Simulation summary

formula & symmetry & case & method & remark & result & experiment \\
\hline
MgCd3Se2S2 & Pm & - & PBE & - & volume 27.4 Å³ per atom & - \\
ordered Cs$_{0.5}$Rb$_{0.5}$NaBeF$_{4}$ & #143 & - & PBEsol & - & mean electronic relative permittivity 1.885; long-wavelength refractive index (mean over directions) 1.373; birefringence (extraordinary less ordinary index) 0.009 & - \\
ordered LiTa$_{0.5}$Nb$_{0.5}$O$_{3}$ & #146 & Cd at the Li position (site 1 of 2), 1 in 8 & PET-OMat-S (machine-learned potential) & - & substitution energy 2.93 eV & - \\
rutile MgF$_{2}$(001) surface & - & 7.7 Å film & HSE06@PBE & - & computed band gap 8.09 eV & bulk MgF2 (P42/mnm): band gap 12.0 eV \\
ZnCdMgO$_{3}$(11-20) surface & #156 & 6.3 Å film & PBE & - & surface energy 1.17 J/m² & - \\
ordered In$_{0.4}$Ga$_{0.6}$As(100) surface & #5 & 18.5 Å film & PET-OMat-S (machine-learned potential) & - & surface energy 0.69 J/m² & - \\
cubic NiO & - & Cu at the Ni position, 6.25% Cu & PBE & not the ground state & spin polarisation near the Fermi level -4.33 % & - \\
NiCoFe(11-20) surface & #156 & 5.0 Å film & PBE & - & surface energy 2.28 J/m² & - \\